Computed values

PBEsol run on SnHfS₂Se₂, 2D sheet finished: enthalpy of formation = -0.87 eV atom⁻¹
PBE+D3(BJ) run on GaIn₂P₂As (Imm2) finished: enthalpy of formation = -0.27 eV atom⁻¹
PBEsol run on ordered Cd₀.₅Zn₀.₅Se (R3m) finished: enthalpy of formation = -0.59 eV atom⁻¹
SevenNet-l3i5 (machine-learned potential) run on Sn₂Ga₂Pd₃ (Cm) finished: enthalpy of formation = -0.47 eV atom⁻¹
PBE run on Ni₇VHf₂ (P1̄) finished: enthalpy of formation = -0.39 eV atom⁻¹
PBE+U run on Mn₃Na₂SbO₈ (P31c) finished: enthalpy of formation = -2.00 eV atom⁻¹
LDA run on ReTa₂NbTe₈ (P3m1) (remark: doubtful: it includes the strain energy of another functional's geometry) finished: enthalpy of formation = -0.24 eV atom⁻¹
PET-OMat-S+D3(BJ) (machine-learned potential) run on BiSb₃Te₆ (C2/m) finished: enthalpy of formation = -0.15 eV atom⁻¹
SevenNet-l3i5+D3(BJ) (machine-learned potential) run on Ga4Se3S (Pm) finished: enthalpy of formation = -0.60 eV atom⁻¹
WC run on Ge₂N₂O (Cmc2₁) (remark: doubtful: it includes the strain energy of another functional's geometry) finished: enthalpy of formation = -0.57 eV atom⁻¹
PBE+D3(BJ) run on ordered GaTe₀.₅Se₀.₅ (R3m) finished: enthalpy of formation = -0.41 eV atom⁻¹
PBE run on PtPdTe4 (P2/m) (remark: doubtful: it includes the strain energy of another functional's geometry) finished: enthalpy of formation = -0.32 eV atom⁻¹
rVV10 run on Sn3Si (P3m1) finished: enthalpy of formation = 0.14 eV atom⁻¹
PBE run on ScHfN₂ (P4/nmm) finished: enthalpy of formation = -1.84 eV atom⁻¹
PET-OMat-S (machine-learned potential) run on MnMgSeTe (Pm) finished: enthalpy of formation = -0.60 eV atom⁻¹
SCAN run on NiZrSi₂ (Pmm2) (remark: doubtful: it includes the strain energy of another functional's geometry) finished: enthalpy of formation = -0.49 eV atom⁻¹
SevenNet-l3i5 (machine-learned potential) run on Ni₂CoFe (R3̄m) finished: enthalpy of formation = 0.05 eV atom⁻¹
RPBE+D3 run on stannic oxide (P3₂21) finished: enthalpy of formation = -1.28 eV atom⁻¹; vs experiment: SnO2 (tetragonal, P42/mnm): formation enthalpy = -577.63 kJ/mol (298 K)
LDA run on MoWNb₂S₈ (Cm) (remark: doubtful: it includes the strain energy of another functional's geometry) finished: enthalpy of formation = -1.15 eV atom⁻¹
LDA run on WSnLi₂O₆ (R3) (remark: doubtful: it includes the strain energy of another functional's geometry) finished: enthalpy of formation = -2.35 eV atom⁻¹
PET-OMAD-S+D3(BJ) (machine-learned potential) run on AsSbSe₃ (R3m) finished: enthalpy of formation = -0.18 eV atom⁻¹
revTPSS run on Ru₃VZr₂Si₃ (Amm2) (remark: doubtful: it includes the strain energy of another functional's geometry) finished: enthalpy of formation = -0.85 eV atom⁻¹
r2SCAN run on FeW₃ (R3̄m) (remark: doubtful: it includes the strain energy of another functional's geometry) finished: enthalpy of formation = 0.18 eV atom⁻¹
PBE+U run on Cr₃SrBa₂O₉ (P1) finished: enthalpy of formation = -2.57 eV atom⁻¹